* tetragonal scandium rhodium zinc boride (Sc2Rh5ZnB2) in P4/mbm, #127: r2SCAN Im ε<sub>inter</sub> at ħω = 3 eV 14, Im ε<sub>inter</sub> at ħω = 5 eV 11
* La<sub>2</sub>RhGa<sub>5</sub> in Cmcm, orthorhombic: r2SCAN Im ε<sub>inter</sub> at ħω = 3 eV 18, Im ε<sub>inter</sub> at ħω = 5 eV 7.4
* Ti<sub>4</sub>Nb<sub>2</sub>In<sub>2</sub>C in I4/mmm, tetragonal: r2SCAN Im ε<sub>inter</sub> at ħω = 3 eV 16, Im ε<sub>inter</sub> at ħω = 5 eV 11
* Sr<sub>2</sub>TiIrO<sub>6</sub> in Fm-3m, cubic: r2SCAN Im ε<sub>inter</sub> at ħω = 0.5 eV 1.3, Im ε<sub>inter</sub> at ħω = 0.75 eV 0.30, Im ε<sub>inter</sub> at ħω = 1 eV 0.10, Im ε<sub>inter</sub> at ħω = 1.25 eV 0.04, Im ε<sub>inter</sub> at ħω = 1.5 eV 0.01, Im ε<sub>inter</sub> at ħω = 2 eV 0.02
* La<sub>2</sub>Pd<sub>3</sub>InSn<sub>4</sub> in P-4m2, tetragonal: r2SCAN Im ε<sub>inter</sub> at ħω = 0.5 eV 53, Im ε<sub>inter</sub> at ħω = 0.75 eV 24, Im ε<sub>inter</sub> at ħω = 1 eV 19, Im ε<sub>inter</sub> at ħω = 1.25 eV 18, Im ε<sub>inter</sub> at ħω = 1.5 eV 18, Im ε<sub>inter</sub> at ħω = 2 eV 21
* Ce<sub>2</sub>Ni<sub>2</sub>Sn in Immm, orthorhombic: r2SCAN Im ε<sub>inter</sub> at ħω = 0.5 eV 50, Im ε<sub>inter</sub> at ħω = 0.75 eV 38, Im ε<sub>inter</sub> at ħω = 1 eV 36, Im ε<sub>inter</sub> at ħω = 1.25 eV 32, Im ε<sub>inter</sub> at ħω = 1.5 eV 26, Im ε<sub>inter</sub> at ħω = 2 eV 21
* ZrPd<sub>3</sub>Au<sub>4</sub> in Immm, orthorhombic: r2SCAN Im ε<sub>inter</sub> at ħω = 0.5 eV 49, Im ε<sub>inter</sub> at ħω = 0.75 eV 33, Im ε<sub>inter</sub> at ħω = 1 eV 22, Im ε<sub>inter</sub> at ħω = 1.25 eV 22, Im ε<sub>inter</sub> at ħω = 1.5 eV 22, Im ε<sub>inter</sub> at ħω = 2 eV 33
* Ca<sub>3</sub>Ni<sub>6</sub>RuB<sub>2</sub> in R-3m, rhombohedral: r2SCAN Im ε<sub>inter</sub> at ħω = 0.5 eV 65, Im ε<sub>inter</sub> at ħω = 0.75 eV 63, Im ε<sub>inter</sub> at ħω = 1 eV 38, Im ε<sub>inter</sub> at ħω = 1.25 eV 29, Im ε<sub>inter</sub> at ħω = 1.5 eV 24, Im ε<sub>inter</sub> at ħω = 2 eV 15
* RuIr<sub>2</sub>Te<sub>6</sub> in C2/m, monoclinic: r2SCAN Im ε<sub>inter</sub> at ħω = 3 eV 21, Im ε<sub>inter</sub> at ħω = 5 eV 8.4
* Zr<sub>3</sub>Ni<sub>2</sub>Ru in P4/mmm, tetragonal: r2SCAN Im ε<sub>inter</sub> at ħω = 3 eV 16, Im ε<sub>inter</sub> at ħω = 5 eV 12
* Y2RhZn in Amm2: r2SCAN Im ε<sub>inter</sub> at ħω = 0.5 eV 76, Im ε<sub>inter</sub> at ħω = 0.75 eV 62, Im ε<sub>inter</sub> at ħω = 1 eV 50, Im ε<sub>inter</sub> at ħω = 1.25 eV 36, Im ε<sub>inter</sub> at ħω = 1.5 eV 20, Im ε<sub>inter</sub> at ħω = 2 eV 16
* BaAu<sub>3</sub>In<sub>2</sub> in Cmcm, orthorhombic: r2SCAN Im ε<sub>inter</sub> at ħω = 3 eV 8.8, Im ε<sub>inter</sub> at ħω = 5 eV 4.1